compound, case, theory, remark, result
amorphous HfO2 with 6.7 OH per nm², "H2O adsorbed on a full inhibitor layer of trimethoxy(phenyl)silane (bound by SiPh(OMe)3 + H* → SiC8H11O2* + CH4O; 2.5 per nm²), 1.19 nm² cell", transition-state theory on optB88-vdW//r2SCAN+rVV10, r2SCAN+rVV10 missed its lab check on layers' densities and losses; one patch of a glass that a learned potential made, Arrhenius E_des for intact molecular desorption at 250 °C 0.53 eV; log10 of the molecular desorption rate constant in s⁻¹ at 150 °C 10.1; log10 of the molecular desorption rate constant in s⁻¹ at 250 °C 11.4; log10 of the molecular desorption rate constant in s⁻¹ at 350 °C 12.2; log10 of the molecular desorption rate constant in s⁻¹ at 450 °C 12.8
clean TiN(100), "reaction Mo(CO)6 → Mo(CO)5* + CO* at a full inhibitor layer of 3-hexyne (bound by hexyne → C6H9* + ½ H2; 2.8 per nm²), 1.78 nm² supercell, gas pressure 10 Pa", transition-state theory on optB88-vdW//r2SCAN+rVV10, "not checked against measurements; from a constrained structure, not a true saddle; its electronic state is in doubt; the product can fall back, so it assumes a further step that takes 1 s; with estimated vibrations", "log10(r_net / s⁻¹) per site at 150 °C, competing reactions neglected -16.5; log10(r_net / s⁻¹) per site at 250 °C, competing reactions neglected -16.4; log10(r_net / s⁻¹) per site at 350 °C, competing reactions neglected -16.3"
amorphous SiO2 with 4.1 OH per nm², "reaction O-H* + HfCl4 → O-HfCl3* + HCl at a full inhibitor layer of benzoic acid (bound by PhCOOH + OH* → C7H5O2* + H2O; 3.4 per nm²), 1.45 nm² cell, gas at 10 Pa", transition-state theory on r2SCAN+rVV10, not checked against measurements; one patch of a glass that a learned potential made; the slab has a lower form; with estimated vibrations, "log10(r_net / s⁻¹) per site at 150 °C, competing reactions neglected -11.4; log10(r_net / s⁻¹) per site at 250 °C, competing reactions neglected -9.4; log10(r_net / s⁻¹) per site at 350 °C, competing reactions neglected -8.1"
bare copper(111), "reaction Ru(chd)(CO)3 → Ru(CO)3* + chd* (Ru(chd)(CO)3 = tricarbonyl(1,3-cyclohexadiene)ruthenium) at a full inhibitor layer of pyridine (bound by pyridine → C5H4N* + ½ H2; 4.7 per nm²), less one molecule per cell,, A = 1.48 nm² per cell", r2SCAN+rVV10, "not checked against measurements; the inhibitors move aside, over an unknown barrier", reaction energy from the separated reactants to the adsorbed products -0.57 eV
bare ruthenium(10-10), "MoCl5 adsorbed on a full inhibitor layer of aniline (bound by aniline → C6H6N* + ½ H2; 3.3 per nm²), less one molecule per cell,, 0.92 nm² supercell, gas pressure 10 Pa", transition-state theory on r2SCAN+rVV10, not checked against measurements; r2SCAN+rVV10's magnetism here may be an artefact; with estimated vibrations, "log10 of the equilibrium site occupancy (fraction of sites) by the intact molecule at 400 °C, neglecting reactions 0.0"
bare tungsten(110), "reaction [C6H6N]* + AlCl3 → Cl* + [C6H6N]AlCl2* at a full inhibitor layer of aniline (bound by aniline → C6H6N* + ½ H2; 2.7 per nm²), 1.48 nm² supercell, gas pressure 10 Pa", transition-state theory on rev-vdW-DF2//r2SCAN+rVV10, not checked against measurements; with estimated vibrations, "Ea(from adsorbed state, 250 °C) in the Arrhenius rate law 1.20 eV; lg(k/s⁻¹) for the reaction starting from the adsorbed state, 250 °C 1.6; base-10 logarithm of the reverse rate coefficient in s⁻¹ at 250 °C 4.6; log10 of the one-way (forward) rate per site in s⁻¹ at 250 °C, with no reverse reaction 1.6"